Simulation summary

Q: What does r²SCAN give for SrIr2Zn5 (space group Immm)?
A: The shear elastic modulus is 26.1 GPa, the Young's modulus is 66.7 GPa, the Poisson's coefficient ν is 0.28, the crystallographic density D_x is 8.67 g cm⁻³, the hydrostatic bulk modulus is 49.2 GPa and the Ranganathan–Ostoja-Starzewski anisotropy index is 1.2.

Q: What does r²SCAN give for Li3CaVN3 (space group R-3, #148)?
A: The electron DOS effective mass is 15 m₀, the effective density of states in the conduction band at 300 K is 1.5e+21 per cm³, the energy distance from the lowest conduction band to the next is 0.00 eV, the hole effective mass is 28 m₀, the m_h* (DOS) is 27 m₀ and the valence-band effective DOS at 300 K is 3.6e+21 per cm³.

Q: What does r²SCAN+rVV10 give for CuTaNbS4 (space group P3m1, #156)?
A: The bulk elastic modulus is 71 GPa.

Q: What does r²SCAN give for Sr4In3 (space group R-3, #148)?
A: The V_zz(In) is -11.8 ×10²¹ V/m², the η_Q(In) is 0.38, the modulus of the indium nuclear quadrupole coupling e²Qq/h is 220 MHz and the highest-frequency In NQR line is 36.2 MHz.